Computed values

A gain peak (mostly the C-H stretch of CH bonded to two C; the lower in wavenumber of 2 such) in the infrared difference spectrum (after less before, reacting groups only, field normal to the surface, 20 cm-1 line width) of the step OH* + aniline → NHPh* + H2O on hydroxylated m-HfO₂(1̄11) (2.3 terminal OH and 2.3 μ-OH per nm²) (1.3 nm² cell) was studied in r2SCAN+rVV10 (remark: not checked against measurements; the product may have lower forms), where its ΔIIR gained per cell (equal-height single line) equals 2.2 km/mol. A gain peak (mostly the O-H stretch of weakly hydrogen-bonded OH bonded to Si) in the infrared difference spectrum (after less before, reacting groups only, field normal to the surface, 20 cm-1 line width) of the step O-H* + SiMe3Cl → O-SiMe3* + HCl on a-SiO₂ surface at a coverage of 4.1 OH/nm² (1.5 nm² cell) was studied in r2SCAN+rVV10 (remark: not checked against measurements; one small patch, and a learned potential made the glass; the product may have lower forms), where its ΔIIR gained per cell (equal-height single line) equals 6.4 km/mol. A gain peak (mostly the antisymmetric Si-H stretch of SiH3 bonded to Si) in the infrared difference spectrum (after less before, reacting groups only, field normal to the surface, 20 cm-1 line width) of the step Si2H6(g) → Si2H5* + H* (at neighbouring atoms of two dimers in one row (bare Ge and bare Ge)) on clean Ge(001)-2×1 (2.6 nm² cell) was studied in r2SCAN+rVV10 (remark: not checked against measurements; this method's intensities are noisy on Si and Ge, and weak ones by twofold or more; the product may have lower forms), where its ΔIIR gained per cell (equal-height single line) equals 54 km/mol. Within r2SCAN+rVV10, a gain peak (mostly the Si-H stretch of SiH2 bonded to two Si) in the infrared difference spectrum (after less before, reacting groups only, field normal to the surface, 20 cm-1 line width) of the step Si2H6(g) → Si2H5* + H* (at two bonded surface atoms (bare Si and bare Si)) on otherwise H-covered Si(110) (1.3 nm² cell) (remark: not checked against measurements; this method's intensities are noisy on Si and Ge, and weak ones by twofold or more; the product may have lower forms) is found to have a ΔIIR gained per cell (equal-height single line) of 8.7 km/mol.